Simulation summary

At the r2SCAN on HSE06 geometries level, Cr on Ti's site in tetragonal SrTiO3 [I4/mcm] (charge -1, spin 3/2, about C1 symmetry) (remark: some of the distortion may be the host's own; its structure isn't quite that of the measured centre) shows an integrated spin density summed over all Cr sites of 2.66 electrons, an integrated spin density summed over all O sites of 0.18 electrons, an integrated spin density summed over all Sr sites of 0.01 electrons and an integrated spin density summed over all Ti sites of 0.16 electrons.